DFT results

r²SCAN gives Mn2Cu2NiO6 (R3, no. 146) a largest spin moment on one atom of 2.990 μB. HSE06 predicts that MnMg2Se3 (Imm2, no. 44) (spins 120° spiral) has a largest spin moment on one atom of 4.457 μB and an energy relative to the parallel start of -20.47 meV per Mn atom.